Formula & Symmetry & Case & Theory & Remark & Result \\
\hline
baddeleyite-type HfO$_2$ & - & complex of a substitutional tin impurity at the hafnium site and interstitial lithium, charge 0, spin 1/2, about C1 symmetry, nucleus: O with 2 Hf at 2.03 to 2.13 Å, 1 Sn at 2.14 Å and 1 Li at 2.22 Å, 2.14 Å from the atom with the most spin & r2SCAN on HSE06 geometries & this charge is never the stable one; in a test radical the isotropic part was over 25% off the all-electron value & isotropic ¹⁷O hyperfine coupling a -68.9 MHz; axial ¹⁷O hyperfine coupling b (A∥ = a + 2b) -10.2 MHz \\
gaseous MnI & - & name: manganese monoiodide & binary-encounter-Bethe (BEB) theory on G0W0 levels//ωB97X-D3(BJ) & not checked against measurements & total electron-impact ionization cross section at 50 eV 10.0 Å²; total electron-impact ionization cross section at 70 eV 9.82 Å²; total electron-impact ionization cross section at 100 eV 9.09 Å²; total electron-impact ionization cross section at 200 eV 6.90 Å²; total electron-impact ionization cross section at 500 eV 4.02 Å²; total electron-impact ionization cross section at 1000 eV 2.45 Å² \\
cubic Ir & Fm-3m & Al_Ir–F_Ir pair (with F off-center), supercell size: 108 sites & PBEsol on rescaled r2SCAN geometries & not checked against measurements; may include binding to the vacancy beside F; only an order of magnitude, with no vibrational entropy & log10 of the equilibrium pairing constant (the pairs' concentration over the product of the lone atoms', all per host atom, in dilute solution at 100 °C) 12.4; log10 of the equilibrium pairing constant (the pairs' concentration over the product of the lone atoms', all per host atom, in dilute solution at 400 °C) 7.1 \\
clean Si(001) 2×1 & - & neutral Te atom on Si's site, in-plane supercell area 2.36 nm² & r2SCAN+rVV10 & this method missed its lab check; a structure isn't fully relaxed; its electronic state is in doubt; may include the trapping of the dopant's carrier & segregation energy from the ninth atomic layer to the third atomic layer (between the dimer rows) (negative if favourable) -0.75 eV; segregation energy from the ninth atomic layer to the fourth atomic layer (between the dimer rows) (negative if favourable) -0.69 eV \\
the transition state of the gas-phase protolysis Al(C2H5)2(CH3O) + CH3OH → Al(C2H5)(CH3O)2 + C2H6 & - & singlet path & ωB97X-D3(BJ) & - & H-C distance (forming bond) 1.50 Å; H-C Mayer bond order (forming bond) 0.33 \\
α-cristobalite SiO$_2$(101) surface with 4.9 single silanol groups per nm² & - & C atom (in C9H17N2O3Ti; bonded to H and 2 C; C-C 1.34 to 1.47 Å) of the adsorbed product of the step O-Ti(C5H5)(NMe2)2* + O3 → O-Ti(NMe2)2(C5H5O3)* (earlier: TiCp(NMe2)3 binds at O-H and loses NMe2 as HNMe2), coverage = 0.61/nm2 & PBEsol ΔSCF on r2SCAN+rVV10 geometries & its lab check passed, but had no case like this; the product may have lower forms & core-level C 1s binding energy (from the vacuum level of the adsorbate-free surface, calibrated to one measured line) 290.40 eV \\
amorphous In2O3 & - & H atom (neighbours In at 1.83 Å (which has 4 O), In at 2.13 Å (5 O), In at 2.39 Å (4 O); nearest O at 2.76 and 2.79 Å) at an O vacancy holding one H (charge +1; as H on metal; the missing O was bonded to 4 In; nearest metals In at 2.0 Å, In at 2.3 Å, In at 2.4 Å, In at 2.8 Å and In at 4.0 Å) & DFT-r2SCAN & such values missed their lab check, which had only other elements; a learned potential made the glass & quadrupole coupling C_Q of ²H 0.040 MHz; field-gradient asymmetry η 0.50 \\
the reaction SiF2I2* → SiFI2* + F* on Ni/Si-terminated NiSi(010) (axes b < a < c) & - & - & RPBE//rev-vdW-DF2 & the path may rise further; only an estimate, as no saddle converged & energy of the transition state relative to the gas-phase reactant 0.72 eV \\
hydrolytic cleavage of the silicon–germanium bond of the SiGe model compound SiH(GeH$_3$)(OH)-GeH$_3$ by H$_3$O⁺ in aqueous acid & - & 3 additional explicit water molecules, 1 M etchant, direct pathway without adduct formation & PBE0-D3(BJ)/SMD//B3LYP-D4 & this method missed its lab check; probably too high, as the hydronium must stay beside the bond & Gibbs energy of the reactant complex relative to the separated reactants (25 °C) 22.0 kJ/mol; Gibbs energy of the first transition state relative to the separated reactants (Si-O forms, Si-Ge breaks and H transfer, 25 °C) 135.6 kJ/mol; Gibbs energy of the intermediate relative to the separated reactants (with the bond broken and a new group on the center, 25 °C) 116.4 kJ/mol; Gibbs energy of the product complex relative to the separated reactants (25 °C) -27.1 kJ/mol \\
anatase TiO$_2$(001) hydroxylated to 4.7 terminal OH groups/nm² & - & surface Ti atom (bonded to 6 O; 1.5 Å below the adsorbate-free surface's top heavy atom) beside intact adsorbed SiH2Cl2, coverage = 0.78/nm2 & r2SCAN ΔSCF on r2SCAN+rVV10 geometries & its lab check passed, but had no case like this; the real surface's full reconstruction is left out; partly dissociated, with a bond stretched by over 18%; its calibration, in a metal, may not carry over; less sure for a transition metal in a compound & core-level Ti 2p3/2 binding energy (from the vacuum level of the adsorbate-free surface, calibrated to one measured line) 463.35 eV \\
Ga–N bond cleavage in GaCl$_2$(H$_2$O)-NH$_2$ (a cluster model of GaN) by H$_3$PO$_4$ in aqueous solution & - & explicit solvation by 3 further H2O, 1 mol dm⁻³ etchant, mechanism in which the metal first coordinates the new ligand & PBE0-D3(BJ)/SMD//B3LYP-D4 & this method missed its lab check; the metal has fewer neighbors than in many solids, so may react far more easily than its film; the metal may hold too few waters; ωB97M-V's barriers on metals are below measured ones & Gibbs energy barrier at 25 °C (largest rise from the reactants or any minimum reached first) 39.0 kJ/mol; log10 of the Eyring rate per bond in s⁻¹ (25 °C, 1 mol/L of etchant) 6.0 \\
lone W adatom at a square-microfaceted A step on Os(0001) & - & - & transition-state theory on RPBE with r2SCAN+rVV10's prefactor & the same calculation in r2SCAN+rVV10 missed its lab check on barriers & rate per path of hopping along the step's foot (25 °C) 5.9e-13 s⁻¹; rate per path of hopping along the step's foot (100 °C) 5.6e-08 s⁻¹; rate per path of hopping along the step's foot (250 °C) 0.026 s⁻¹; rate per path of hopping along the step's foot (400 °C) 37 s⁻¹ \\
amorphous GeSe2 & - & one CH4 molecule, at one cell's bottleneck, centred 2.25 Å from the nearest atom of the undisturbed glass, closest contact H to Se 2.77 Å & r2SCAN+rVV10 & not checked against measurements; a learned potential made the glass & barrier to permeation (highest point of the easiest path through the glass, relative to the free gas) 0.71 eV; barrier to diffusion (highest point of the easiest path through the glass, relative to the lowest site) 1.01 eV; zero-point correction to the barrier to permeation 0.06 eV \\
InAlP$_2$ (space group P-4m2) with 12.5% of the Al atoms replaced by Cd (1.4×10²¹ cm⁻³) & - & ordered alloy, periodically repeated neutral dopants, lattice constants fixed at the undoped r2SCAN values, no SOC & DFT-r2SCAN & not checked against measurements & shift of the valence band edge on doping (aligned at the host's cores) 0.116 eV; spectral weight kept by the valence band edge 91 %; share of the valence band edge on Cd 3.2 %; shift of the conduction band edge on doping (aligned at the host's cores) 0.107 eV; spectral weight kept by the conduction band edge 96 %; share of the conduction band edge on Cd 2.1 % \\
aqueous conversion of [Sc(SO4)(OH)(H2O)5] (pentagonal bipyramidal, singlet, ligand bound by 1 sulfuryl O) to [Sc(SO4)(OH)(H2O)3] (octahedral, singlet, ligand bound by 2 sulfuryl O) & - & balanced by liquid water; ligand, in any protonation state: sulfate & ωB97M-V/SMD//B3LYP-D4 with no outer waters & not checked against measurements & standard Gibbs energy change at 25 °C -10.4 kJ/mol \\
3C-SiC & F-43m & B on C's site next to P on Si's site, 3C polytype, charge +1, spin 1/2, about Cs symmetry, nucleus: Si with 3 C at 1.89 Å and 1 B at 1.95 Å, 1.95 Å from the atom with the most spin & PBEsol on HSE06 geometries & probably depends on the cell's size; the isotropic part lacks core polarization & isotropic ²⁹Si hyperfine coupling a 11.4 MHz; axial ²⁹Si hyperfine coupling b (A∥ = a + 2b) 0.46 MHz \\